Simulation summary

## aluminum hafnium niobium oxide AlHfNbO6 (P4_2nm), (100)-oriented surface, d_slab = 7.0 Å
rMS-RPBEl results
electron affinity: 4.6 eV

## rocksalt PuSb, (001)-oriented surface, d_slab = 6.2 Å
DFT (PBEsol) results
calculated band gap: 0.0 eV

## copper aluminum phosphide Cu5AlP (P4/mmm), neutral Vac_Cu (12-fold site), vs. pure elements, 28 atoms/cell
SevenNet-0 (machine-learned potential) results
remark: doubtful: it relaxed to a cell whose proportions differ from the given one's by over 8%
defect formation energy: 0.6 eV

## HgCd4Se2Te3 (Cm), As_Te (site 2 of 3), 1 of 9 replaced
hybrid DFT (HSE06) results
remark: doubtful: it includes the strain energy of another functional's geometry
substitution energy: 1.3 eV

## intermetallic Nb5Fe (Cmmm), (100)-oriented surface, d_slab = 4.5 Å
MACE-MPA-0 (machine-learned potential) results
surface energy: 1.9 J/m2

## intermetallic Nb2Cu3Al (P6_3/mmc), (10-10)-oriented surface, d_slab = 8.5 Å
r²SCAN+D3(BJ) results
density of states within about 0.2 eV of the Fermi level: 0.681 states/eV per atom
spin polarisation near the Fermi level: -12.34 %
largest spin moment on one atom: 0.426 μB

## VTi3C2P2 (P3m1)
r²SCAN+D3(BJ) results
density of states within about 0.4 eV of the Fermi level: 0.430 states/eV per atom

## Bi2S3O12 (C2/c), Ge_Bi, 1 of 4 replaced
DD-r²SCANH results
calculated gap between filled and empty levels: 3.884 eV
net spin moment of the cell: 1 μB

## Ni9Si2Sb (P4/mmm)
rVV10 results
elastic constant C33: 273.9 GPa
elastic constant C44: 99.04 GPa
Poisson's ratio (Hill average): 0.305

## BiNiAsO5 (P-1), Co_Ni, 1 of 4 replaced
PBEsol+DMFT results
largest lasting moment of a d shell in the paramagnet: 2.872 μB
largest instantaneous moment of a d shell: 2.895 μB

## intermetallic Pt4ZnAl3 (I4/mmm), (100)-oriented surface, d_slab = 4.0 Å
DFT (r2SCAN) results
remark: doubtful
density of states within about 0.2 eV of the Fermi level: 0.449 states/eV per atom

## Al2InNiIr2Ti3 (Amm2), (010)-oriented surface, d_slab = 18.7 Å
hybrid DFT (HSE06) results
work function: 4.3 eV